[r²SCAN] Al7BN8 (Cm), La incorporated on the B sublattice, alloy with an ordered atomic arrangement (remark: may be far off, from a poor partition): Bader charge of the La atom in charge state 0 = 1.84 e
[r2SCAN+rVV10] LaCl3 (10-10) surface, top La atom (originally bonded to 8 Cl) carrying 3 acac (the surface has 3 Cl fewer), surface area of 1.96 nm² per cell: Bader charge of the La atom = 2.24 e, sum of the Bader charges of the ligands = -2.13 e, La atom outward displacement = 0.32 Å, shortest surface bond of the La atom = 2.98 Å, N_b(La–surface), remaining = 5
[r²SCAN] zinc-blende BP (F-43m), La on B's site: Bader charge of the La atom in charge state +1 = 1.45 e, Bader charge of the La atom in charge state 0 = 1.43 e
[r2SCAN+rVV10] In3AlAs4 (P-43m), La on Al's site, an ordered alloy: Bader charge of the La atom in charge state 0 = 1.68 e